ordered Hf0.5Zr0.5Se2 (space group I-4m2) was studied in HSEsol (remark: doubtful: the step to a band edge, which was taken from another method's bands, may not hold here), where its computed band gap equals 0.42 eV. HfPdTi (space group Pnma) (at 10 GPa) was studied in r2SCAN+D3(BJ), where its computed band gap equals 0.00 eV. Within DFT-PBEsol, CsMn2P2 (space group I4/mmm) (ferromagnetically ordered) is found to have a computed band gap of 0.00 eV. Within LAK, TiSi (space group Cmmm) (-1.5% biaxial strain in the (001) plane) is found to have a computed band gap of 0.00 eV. Experimentally, unstrained TiSi (Pnma) has a band gap of 0 eV (metallic, no gap).